the protonolysis reaction Nb(CH₃)₃Cl₂(g) + HCl(g) → Nb(CH₃)₂Cl₃(g) + CH₄(g) was studied in ωB97M-V//ωB97X-D3(BJ) (remark: this method missed its lab check on activation energies), where its enthalpy of activation at 298 K (singlet pathway, from separated reactants) equals 39.5 kJ/mol.
Within r2SCAN+rVV10, the reaction Al(CO)* + 3 F* → AlF3(CO)(g) at the added Al atom (originally bonded to 5 F) on α-AlF₃(011̄2) with a single AlF₃ ad-unit (1.92 nm² cell) (remark: not checked against measurements; a state may be metastable) is found to have an energy to desorb the etch product of 2.69 eV.
Within HSE06 on r2SCAN geometries, In₂O₃ (space group Ia-3) with 6.25% of the In atoms replaced by Tl (1.9×10²¹ cm⁻³) (periodic array of neutral dopants, site beside 6 O, at the undoped r2SCAN lattice, site symmetry 2, no spin-orbit coupling) (remark: not checked against measurements; another form is close in energy, and other methods may prefer it) is found to have a relative conduction band velocity at EF assuming one electron per dopant (doped over undoped, with the dopant-array band-folding correction) of 0.98, a spectral weight of the unfolded conduction band at the level corresponding to one electron per dopant of 89 %, a site-projected CB weight on Tl (at the filling level for 1 electron/dopant) of 14 % and a host CB weight on the substitution site before doping (at EF for one electron per dopant) of 3.2 %.
the gas-phase reaction CoCp(CO)(CNMe) → CoCp(CO) + CNMe (CNMe: methyl isocyanide) was studied in ωB97M-V//PBE0-D3(BJ) (remark: this method missed its lab check; unsure, as CCSD(T) disagrees), where its bond dissociation energy at 298 K (as an enthalpy) equals 112.3 kJ/mol, its Gibbs free energy change of the reaction at 298 K and 1 bar equals 67 kJ/mol, its Gibbs free energy change of the reaction at 500 K and 1 bar equals 34 kJ/mol and its Gibbs free energy change of the reaction at 700 K and 1 bar equals 1 kJ/mol.
gaseous CrBr2 was studied in PBE0-D3(BJ), where its μ equals 2.10 D, its HOMO level equals -7.50 eV, its calculated frontier orbital energy gap equals 3.28 eV, its ZPVE equals 4.0 kJ/mol, its S°_298 equals 327 J/(mol K) and its strongest IR band position (harmonic) equals 390 1/cm.
Within HSE06 (partly with r2SCAN force constants) + T-matrix and Boltzmann transport, the point defect Cr_C in 4H-silicon carbide (4H polytype, quasi-cubic (k) C site, charge +1, 3 unpaired electrons, Cr relaxed off the site, like an interstitial beside a vacancy, no free-carrier scattering, 1e20 defects/cm³, averaged over directions) (remark: the same calculation in r2SCAN missed its lab check on dopants that give free carriers; the defect's scattering is probably a little low; leaves out scattering by the defect's spin or reorientation; from a small supercell, whose images affect the defect strongly) is found to have a LTC at 300 K with the defect modelled solely by changes in interatomic force constants of 185 W/(m·K).
Within rev-vdW-DF2, the reaction O3* → O2* + O* on Ru(0001) precovered with 1.3 PhEt per nm² (1.59 nm² cell, PhEt: ethylbenzene) (remark: this method missed its lab check on clean surfaces' barriers; an adsorbed state may be short-lived; no saddle, as the path falls straight to the products; a reactant or product has no intact minimum) is found to have a height of the proposed path's energy maximum above the individually adsorbed products of 3.10 eV.
Within DD-RSH-CAM, interstitial Ru in zinc-blende CdS (F-43m) (remark: a lower state may be missing; less sure for a partly filled d or f shell; this method missed its lab check) is found to have a trap level Et − Ev (3+/2+) of 0.35 eV, a trap depth Ec − Et (3+/2+) of 2.33 eV, a trap level Et − Ev (2+/+) of 1.32 eV and a trap depth Ec − Et (2+/+) of 1.36 eV.
the reaction HBr* → Br* + H* on N-terminated ε-TaN(10-11) was studied in rev-vdW-DF2 (remark: not checked against measurements), where its reaction energy E_rxn, non-interacting separate adsorbates equals -2.73 eV.
Within RPBE, O at the Cu(111)/Ti(0001) coincidence interface (one solute atom per 0.66 nm², matched at 4:3 surface cells, rotated by 30°, Ti strained by -0.6% and -0.6%) (remark: the same calculation in r2SCAN missed its lab check; an idealized interface, with no sites tried inside the Ti; the conductor would break within itself first) is found to have a Rice-Wang strengthening energy per solute atom (positive = strengthening, negative = embrittling), solute remaining on the Ti surface of -1.45 eV.
Within RPBE//rev-vdW-DF2, the elementary step MoOI₂* + * → MoOI* + I* on tetragonal MoSi₂(112) with Si termination (remark: this method puts whole depositions too far uphill) is found to have a reaction energy E_rxn, non-interacting separate adsorbates of -0.73 eV.
The etch step H2O2(g) → H2O (near the surface, with no covalent bond to it) + O (on the site's own Si and its neighbour Si), with the surface's Si-Si (the named bond) parted (the first reaction of H2O2 near the Si-Si dimer bond of (*Si)2(*SiH)Si(OH)) on H-terminated Si(100)-(2×1), one H per dimer atom (1.18 nm² cell) was studied in r2SCAN+rVV10 (remark: not checked against measurements), where its adsorption energy of the unreacted molecule (negative = exothermic) equals -0.42 eV and its reaction energy with the separated reactants as the zero of energy equals -5.80 eV.
Within PBEsol, polar orthorhombic (Pca21) ZrO2 with Sc on 3.12% of the cation sites and F on 1.56% of the anion sites (stress-free, one quasi-random Zr31ScO63F cell, uniform polarization reversal with oxygen crossing the cation planes, through Pbcm) (remark: the same calculation in r2SCAN+rVV10 missed its lab check; real films switch at far lower fields) is found to have a theoretical intrinsic coercivity from the steepest slope of the polarization-reversal path, forward of 14.1 MV/cm and a backward-switching intrinsic Ec, from the steepest gradient of the energy–polarization path of 14.1 MV/cm.
A full inhibitor layer of butanal (bound by butanal → C4H8O*) on Mo native oxide, modeled as a-MoO₃ with 4.1 OH/nm² (1.46 nm² cell, 4.8 molecules per nm²) was studied in optB88-vdW//r2SCAN+rVV10 (remark: r2SCAN+rVV10 missed its lab check on layers' densities and losses; one patch of a glass that a learned potential made; some protons have moved; this layer may not form), where its mean reaction energy per molecule equals -0.67 eV and its energy change on re-adsorption of the most loosely bound inhibitor molecule equals -0.64 eV.
The reaction O-H* + MoCl5 → O-MoCl4* + HCl at a full inhibitor layer of 1-octanethiol (bound by OctSH + OH* → C8H17S* + H2O; 4.5 per nm²) on amorphous Al₂O₃ film surface with an areal OH density of 7.2/nm² (1.11 nm² cell) was studied in optB88-vdW//r2SCAN+rVV10 (remark: not checked against measurements; one patch of a glass that a learned potential made; the separated products may be too high; the slab has a lower form), where its reaction energy from the separated reactants to the separated products equals 0.61 eV.
CH₃CHCH₂* → CH₂CHCH₂* + H* on Al/Co-terminated CoAl(110) was studied in harmonic transition-state theory on RPBE//rev-vdW-DF2, where its log10 kf(200 °C) in s⁻¹ equals 7.5, its log10 kf(300 °C) in s⁻¹ equals 8.5, its log10 kf(400 °C) in s⁻¹ equals 9.2, its log10 kb (s⁻¹ per site, unit coverages) at 300 °C equals 6.3 and its log10 of the reactive sticking coefficient at 300 °C equals -5.6.
Within HSEsol, the Hf_In–Li_Zn pair in IGZO (P2/m) (with its cations ordered, in its lowest form at each charge) (remark: the pair may not be bound; the supercell may bias an open shell's anisotropy; not checked against measurements) is found to have a lowest eigenvalue of the elastic dipole tensor in charge state +2, with the Fermi level at the VBM (positive for lattice expansion) of -3.8 eV, an intermediate principal value of the elastic dipole tensor (positive = expansive) for charge state +2, Fermi level at the VBM of 1.9 eV and a highest elastic dipole principal value for the defect with charge +2, Fermi level at the top of the valence band (expansion positive) of 8.4 eV.
Within ωB97M-V//ωB97X-D3(BJ), gaseous GeF(NH2)2 (name: diamidofluorogermanium) is found to have an E(cation//cation) − E(cation//neutral) of -1.56 eV and an energy change of the anion on relaxation from the neutral geometry of -0.76 eV.
Within HSE06 on r2SCAN+rVV10 geometries, an unsupported 8-cation-layer (011) slab cleaved from ferroelectric o-HfO₂ (Pca21) (polar axis c, with 1 × (O added as a peroxide) on each face per 37 Å² cell) (remark: not checked against measurements; it may have no barrier to the lower form; only metastable; the k-mesh can miss a band edge) is found to have an IP of the P+ surface of 6.14 eV, an E_vac − E_VBM at the negative polar surface of 7.40 eV, an electron affinity χ of the positively poled surface of 1.82 eV, an electron affinity of the negative polar surface of 3.07 eV and a calculated energy gap (counting any surface states) of 4.3 eV.
the reaction Ir(CH2CHCH2)3(g) + Al(C2H5)3(g) → IrAl(s) + 15/2 C2H4(g) was studied in rev-vdW-DF2 (remark: this method missed its lab check, putting depositions too far uphill), where its electronic contribution to the reaction energy equals 0.64 eV, its Gibbs free energy change at 200 °C for gaseous reactants and products each at 1 bar equals -3.64 eV, its Gibbs free energy change at 300 °C for gaseous reactants and products each at 1 bar equals -4.46 eV and its Gibbs free energy change at 400 °C for gaseous reactants and products each at 1 bar equals -5.26 eV.
Mg on Zr's site in monoclinic ZrO2 (P21/c) (charge -2) was studied in PBEsol, where its distance between Mg and its 7th closest O neighbour equals 2.46 Å and its Mg–O stretching force constant for the 7th nearest O atom equals -1.5 eV/Å².
Within HSE06, the point defect F_O in cuprite (cuprous oxide) (remark: spin-orbit coupling matters here, and is left out; a charge may not be stable; this method missed its lab check) is found to have a trap level Et − Ev (+/0) of 0.75 eV, a donor ionization energy (+/0) of 1.29 eV, an acceptor ionization energy (0/-) of 0.76 eV and a trap depth Ec − Et (0/-) of 1.27 eV.
one Mn atom on free-standing monolayer InSe with one Se vacancy in the upper face was studied in r2SCAN+rVV10 (remark: not checked against measurements; leaving the opening costs more), where its activation energy for penetration of the sheet from its lowest-energy site equals 1.64 eV.
Within optB88-vdW//r2SCAN+rVV10, the reaction O-[C5H15N2Si]* + MoO2Cl2 → O-MoOCl2(O[C5H15N2Si])* at a full inhibitor layer of tris(dimethylamino)(methyl)silane (bound by SiMe(NMe2)3 + H* → SiC5H15N2* + C2H7N; 1.4 per nm²) on amorphous SiO₂ film surface with an areal OH density of 4.1/nm² (1.45 nm² cell) (remark: not checked against measurements; a higher saddle may lie on the way; an unconfirmed saddle; one patch of a glass that a learned potential made; other bonds change too; the slab has a lower form) is found to have a transition-state energy referenced to the reactants at infinite separation of -0.11 eV and a transition-state energy relative to the adsorbed state of 0.61 eV.
the reaction Cu(hfac)(vtms)* → Cu(hfac)* + vtms* on Al-terminated θ-CuAl2(001) precovered with 15.9 Al per nm² (1.83 nm² cell, hfac: hexafluoroacetylacetonate, vtms: vinyltrimethylsilane, SiC5H12) was studied in optB88-vdW//rev-vdW-DF2 (remark: the same calculation in rev-vdW-DF2 missed its lab check on clean surfaces' barriers; the surface itself rearranges; only an estimate, as no saddle converged; the clean surface's value is doubtful; further bonds break past the saddle; it binds differently on the clean surface), where its change in apparent activation energy relative to the clean surface, both measured from the gas phase equals -0.23 eV.
Within ωB97M-V//ωB97X-D3(BJ), the gas-phase dissociative electron attachment e⁻ + MnMe2 → MnMe + CH3⁻ (remark: not checked against measurements; a ground state's spin is unsure) is found to have a thermochemical threshold Eth(0 K) of 2.78 eV.
A C atom (in C2H3O2; bonded to 3 H and C) of reacted acetic acid (split into C2H3O2 (on Y) and H (on O)) on adsorbate-free Y₂O₃(111) in the bixbyite structure (coverage 0.52 per nm²) was studied in HSE06 ΔSCF on r2SCAN+rVV10 geometries (remark: not checked against measurements; other products may be lower), where its C 1s XPS chemical shift referenced to the C atom bonded to C and 3 H in the free AcOH molecule equals -1.02 eV.
adsorbed pyridine on the bare Cu(111) surface (coverage 1.14 per nm², intact) was studied in r2SCAN+rVV10 (remark: this method missed its lab check), where its E_slab+ads − E_slab − E_ads,free equals -0.98 eV.
The reaction Cr* + BCl3(g) → [1 B in Cr's place]* + CrCl3(g) at a top Cr atom (originally bonded to 5 O) on clean Cr₂O₃(011̄2) surface (1.32 nm² cell) was studied in HSE06-D3(BJ)//r2SCAN+rVV10 (remark: not checked against measurements), where its ΔE_conv equals 1.24 eV.
Within ωB97M-V//PBE0-D3(BJ), the gas-phase reaction MoCl(OH)4 → MoCl(OH)3 + OH (remark: not checked against measurements) is found to have a bond dissociation energy at 298 K (as an enthalpy) of 299.1 kJ/mol, a Gibbs free energy change of the reaction at 298 K and 1 bar of 253 kJ/mol, a Gibbs free energy change of the reaction at 500 K and 1 bar of 221 kJ/mol and a Gibbs free energy change of the reaction at 700 K and 1 bar of 190 kJ/mol.
anatase TiO2 with 2 Y for Ti and 1 Mo for Ti in 8 formula units (lowest arrangement found, stress-free, space group P1) was studied in r2SCAN+rVV10 (remark: not checked against measurements; the anatase cell is partly reconstructed), where its mean Ti–X distance (X = bonded atom) equals 1.927 Å, its effective coordination number (ECoN) of Ti equals 5.5, its mean Y–X distance (X = bonded atom) equals 2.297 Å, its effective coordination number (ECoN) of Y equals 6.6, its mean Mo–X distance (X = bonded atom) equals 1.841 Å and its effective coordination number (ECoN) of Mo equals 4.9.
Within optB88-vdW//rev-vdW-DF2, an adlayer of atomic F on Si-terminated TaSi2(10-12) (1.53 nm² cell) (remark: not checked against measurements; the surface itself rearranges) is found to have an average formation energy per adsorbed species at 9.8 per square nanometre, relative to F₂ in the gas phase of -4.00 eV and an average formation energy per adsorbed species at 11.8 per square nanometre, relative to F₂ in the gas phase of -3.94 eV.